Computed values

When YB5O9 (P2_1/c) is calculated with r2SCAN, the C46 is 23.9 GPa. We ran r2SCAN on Sc2IrPdAl4 (Amm2) and found that its mean atoms-in-molecules (AIM) charge on Sc is 1.59 e, its mean atoms-in-molecules (AIM) charge on Ir is -4.36 e, its mean atoms-in-molecules (AIM) charge on Pd is -3.31 e and its mean atoms-in-molecules (AIM) charge on Al is 1.13 e. We ran r2SCAN on Ca3NiPd (P2_1/m) and found that its C46 is 0.3 GPa. When La2Au2Sn (Immm) is calculated with r2SCAN, the average Bader volume of La is 23.4 Å³, the average Bader volume of Au is 27.7 Å³ and the average Bader volume of Sn is 30.0 Å³. When Ba2Ge2Se5 (Pnma) is calculated with HSE06, the calculated minimum direct band gap is 2.08 eV and the calculated E_gap with SO coupling is 1.99 eV. When EuSc3S6 (P21/m) is calculated with HSE06, the calculated electronic band gap is 0.1 eV. When K2CuMgBr5 (Cmc2_1) is calculated with r2SCAN+rVV10, the calculated minimum direct band gap is 2.32 eV. We ran r2SCAN+rVV10 on SrLa2Te4 (Imma) and found that its principal component of the electric field gradient at the strontium site is -1.92 ×10²¹ V/m², its electric field gradient asymmetry η at the strontium nucleus is 0.20, its absolute value of the nuclear quadrupole coupling constant of strontium is 14.2 MHz and its frequency of the uppermost Sr NQR line is 2.36 MHz. When YCuGa (P6_3/mmc) is calculated with r2SCAN, the color coordinate L* is 78, the a* is -1, the b* value is 29 and the C*_ab is 29. When Sc2C (Pnnm) is calculated with r2SCAN, the shortest Sc–C bond length is 2.30 Å. We ran r2SCAN on CrRh8 (I4/mmm) (remark: metallic, and in good metals electrons carry most of the heat) and found that its B/G ratio is 1.64, its longitudinal elastic wave velocity (v_l) is 6.21 km/s, its sound velocity v_T (shear mode) is 3.60 km/s, its average sound velocity is 4.00 km/s, its Debye temperature (Θ_D) is 498 K and its minimum lattice contribution to the thermal conductivity is 1.3 W/m·K. When MgRuIrO6 (P-31c) is calculated with r2SCAN, the calculated electronic band gap is 0.0 eV. When GdZn3N3 (P6_3/mmc) is calculated with HSE06, the calculated electronic band gap is 1.8 eV. When LaFeC (Fmmm) is calculated with r2SCAN+rVV10, the principal component of the electric field gradient at the lanthanum site is -10.4 ×10²¹ V/m², the electric field gradient asymmetry η at the lanthanum nucleus is 0.38, the absolute value of the nuclear quadrupole coupling constant of lanthanum is 51.6 MHz, the frequency of the uppermost La NQR line is 10.9 MHz, the principal component of the electric field gradient at the iron site is -1.32 ×10²¹ V/m² and the electric field gradient asymmetry η at the iron nucleus is 0.48. When NiPtTe2 (P3m1) is calculated with HSE06, the calculated electronic band gap is 0.0 eV. When HfAs2 (P4/nmm) is calculated with r2SCAN, the R(450 nm) is 52 %, the R(550 nm) is 54 %, the R(633 nm) is 52 % and the R(650 nm) is 52 %. When BiZnIn2O6 (R3) is calculated with r2SCAN shifted to the HSE06 gap, the calculated E_onset − E_g is 0.37 eV, the lowest photon energy with direct absorption coefficient α_dir ≥ 10 μm⁻¹ is 1.17 eV, the linear absorption coefficient (direct transitions, 589 nm) is 0.17 per μm and the theoretical maximum power conversion efficiency of a 0.5 μm thick solar cell from direct absorption is 14.6 %. When CeGaSn2Cl8 (P-1) is calculated with r2SCAN+U, the Ce local moment is 1.00 μB. We ran r2SCAN on Nb2FeRuSb2 (Pm) and found that its C44 is 87.2 GPa, its C55 is 86.7 GPa, its C66 is 76.4 GPa, its C15 is 10.6 GPa, its C25 is -9.0 GPa and its C35 is 0.5 GPa. When K3PbRh3O8 (R-3m) is calculated with r2SCAN, the conduction-band effective mass parallel to the ab plane is 1.8 m_e and the electron effective mass along [001] is 1.2 m_e. We ran r2SCAN on Sc3Mn3Al7Si5 (P63/mmc) and found that its plasma frequency ω_p is 1.37 eV, its √⟨v_F²⟩ is 3.07 ×10⁵ m/s, its interconnect figure of merit ρλ is 87.3 ×10⁻¹⁶ Ω m², its minimum plasma frequency is 1.25 eV, its largest principal value of ω_p is 1.42 eV and its resistivity–mean free path product along the best axis is 85.2 ×10⁻¹⁶ Ω m². We ran r2SCAN + spin-orbit coupling on Sr2SiS8O28 (P21/c) and found that its VB spin splitting is 0.00 meV, its spin-splitting parameter α of the valence band is 0.00 eV Å, its energy separation of the spin-split conduction bands is 0.00 meV and its spin-splitting coefficient α_CB is 0.00 eV Å. We ran r2SCAN shifted to the HSE06 gap + spin-orbit coupling on Cs2PoBr4Cl2 (I4/mmm) and found that its calculated E_onset − E_g is 0.24 eV, its lowest photon energy with direct absorption coefficient α_dir ≥ 10 μm⁻¹ is 2.80 eV, its linear absorption coefficient (direct transitions, 589 nm) is 0.00 per μm and its theoretical maximum power conversion efficiency of a 0.5 μm thick solar cell from direct absorption is 8.1 %. When Pd8Pt2In (C2/m) is calculated with r2SCAN, the absorptive part of the interband relative permittivity at 3 eV is 10 and the absorptive part of the interband relative permittivity at 5 eV is 4.9.